Computed values

Q: What does PBEsol give for ordered InAl0.5Ga0.5S3 (space group P1)?
A: The energy of mixing from InGaS3 and InAlS3 in the Cc structure is 0.445 meV/atom.